First-principles data

formula & space group & functional & result \\
\hline
CsRbInBr$_5$ & No. 47 & HSE06 & average distance between Rb and its 10 nearest neighbours 3.856 Å \\
CsRbNa$_2$Cd$_2$O$_4$ & No. 5 & PBEsol & average distance between Rb and its 10 nearest neighbours 3.209 Å; average distance between Cs and its 10 nearest neighbours 3.210 Å \\